According to r2SCAN+rVV10, a tantalum adatom on platinum (100) (remark: the adatom is metastable, as it's lower once it enters or rearranges the surface) has a closest Pt separation at the energetically most favourable adsorption site of 2.44 angstrom, an adatom height at the lowest-energy site, relative to the outermost atom of the clean surface of 1.50 angstrom, a Bader charge at the lowest-energy site of 1.55 e and an abs(ms) of the adatom from Hirshfeld partitioning, lowest-energy adsorption site of 0.00 μ_B.